First-principles data

polar orthorhombic (Pca21) HfO2 with Al on 6.25% of the cation sites and W on 3.12% of the cation sites, stress-free, one quasi-random Hf29Al2WO64 cell, lowest unconstrained path found for polarization reversal in 32 formula units
functional: r²SCAN
remark: not checked against measurements
activation barrier for ferroelectric switching: 33.2 meV per formula unit

polar orthorhombic (Pca21) HfO2 with N on 3.12% of the anion sites and compensating vacancies on 1.56% of the O sites, (001) film at 0% biaxial strain, Hf32O61N2 cell, uniform polarization reversal through the tetragonal structure
functional: LDA
remark: not checked against measurements
activation barrier for ferroelectric switching: 68.5 meV per formula unit
energy of the switched state referenced to the as-built state, dopants staying on the same sites: 14.7 meV per formula unit
spontaneous polarization P<sub>s</sub> (half the switched charge along c): 52.6 μC/cm²

polar Pca2₁ ZrO<sub>2</sub> with cation-site fractions of 3.12% Ca and 6.25% Nb, zero stress, one Zr<sub>29</sub>Nb<sub>2</sub>CaO<sub>64</sub> SQS supercell, coherent switching, oxygen moving across the cation planes, Pbcm pathway
functional: HSE06 on r2SCAN+rVV10 geometries
remark: not checked against measurements
activation barrier for ferroelectric switching: 156.9 meV per formula unit